Computed values

LaYGa₂O₆ (lanthanum yttrium gallium oxide) (R32); LDA (remark: doubtful: it includes the strain energy of another functional's geometry); formation energy per atom: -3.01 eV atom⁻¹
Al2TaNbO8 (Cm), -3% biaxial strain in the (001) plane; r²SCAN (remark: doubtful); directional harmonic mean hole mass ⟨1/m_h*⟩⁻¹: 2.529 m0